Calculated properties

## Pb₃Hf₂S₇ (space group I4/mmm, No. 139)
DFT (LDA) results
remark: doubtful: it includes the strain energy of another functional's geometry
E_f: -1.11 eV per atom

## Sr₂PbZrO₆ (space group P4/mmm, No. 123)
MACE-MPA-0 (machine-learned potential) results
E_f: -2.56 eV per atom

## WCo₅ (space group Pmmm, No. 47)
DFT-PBEsol results
E_f: 0.06 eV per atom

## ordered VW₀.₅Mo₀.₅Se₄ (space group P-6m2, No. 187)
DFT-PBE results
remark: doubtful: it includes the strain energy of another functional's geometry
E_f: -0.65 eV per atom

## GaAlP2 (space group R3m)
PBE+D3(BJ) results
E_f: -0.52 eV per atom

## HfSi₅Ge₆ (space group P3m1, No. 156)
DFT-PBEsol results
E_f: 0.14 eV per atom

## WC (space group P63mc)
DFT-PBEsol results
E_f: 0.48 eV per atom
measured: WC (P-6m2): formation enthalpy -40.166 kJ/mol (298 K)

## dolomite-type CaCoC₂O₆
PBE+U results
E_f: -2.19 eV per atom